Computed values

non-crystalline InGaZnO4 formed by cooling at 270 kelvin per picosecond, Zn atom (bonded to 4 O; 3.61 Å from the defect) at interstitial H (charge -1; as H on metal; nearest metals Ga at 1.6 Å, Ga at 2.0 Å, In at 2.6 Å, Zn at 3.5 Å and Zn at 3.5 Å) by r2SCAN (remark: such values missed their lab check; a learned potential made the glass; usually not the lowest form at this charge) => electric quadrupole interaction constant C_Q(⁶⁷Zn) 14.1 MHz, EFG asymmetry parameter η 0.86